Crystal & Case & Functional & Remark & Core-level O 1s binding-energy shift (relative to O bonded to C and Si in gaseous SiPh(OMe)3) [eV] & Initial-state part of the O 1s shift (relative to O bonded to C and Si in gaseous SiPh(OMe)3) [eV] & Final-state (screening) part of the O 1s shift (relative to O bonded to C and Si in gaseous SiPh(OMe)3) [eV] \\
\hline
hydroxylated monoclinic HfO2(-111), with 2.3 terminal OH and 2.3 bridging OH per nm² & O atom (bonded to C and Si) of intact adsorbed SiPh(OMe)3, coverage 0.76 per nm² & r2SCAN ΔSCF on r2SCAN+rVV10 geometries & not checked against measurements & -1.25 & -0.20 & -1.05 \\